Simulation summary

V3C2Si in P63/mmc, substitutional arsenic impurity at the silicon site, 1/8 substitution / mBEEF (remark: doubtful: it includes the strain energy of another functional's geometry) / substitutional energy 0.21 eV
AgC4N3 in Ima2, substitutional copper impurity at the silver site, 1/4 substitution / rVV10 / substitutional energy -0.62 eV
AgCu2I4 in I-4, substitutional tellurium impurity at the iodine site, 1/20 substitution / DFT-PBEsol / substitutional energy 1.15 eV
9R-BaRuO3 in R-3m, substitutional tin impurity at the ruthenium site (site 2 of 2), 1/6 substitution / DFT (r2SCAN) / substitutional energy -1.04 eV